Calculated properties

| compound | space group | case | method | remark | result | measured |
|---|---|---|---|---|---|---|
| CdFe2O4 | Imma | - | LDA | doubtful: it includes the strain energy of another functional's geometry | formation energy -1.3 eV per atom | CdFe2O4 (Fd-3m): formation enthalpy -1069.8 kJ/mol |
| monoclinic Cd2MgTe3 | C2, monoclinic | - | HISS+SOC | - | calculated band gap 1.7 eV | - |
| tetragonal RuCs3O4 | I4/mmm, tetragonal | - | PET-OMat-S (machine-learned potential) | - | elastic constant C44 3.70 GPa; Poisson's ratio (Hill average) 0.356; longitudinal speed of sound in a polycrystal 2.885 km/s; transverse speed of sound in a polycrystal 1.363 km/s; elastic Debye temperature 158.4 K | - |
| trigonal Zr3SSe3Te2 | P3m1, trigonal | ε_biax = -1.2% in the (0001) plane | r²SCAN+D3(BJ) | - | density of states within about 0.2 eV of the Fermi level 0.212 states/eV per atom; energy relative to the unstrained cell 3.181 meV/atom; mean in-plane stress, positive in tension -1.578 GPa | - |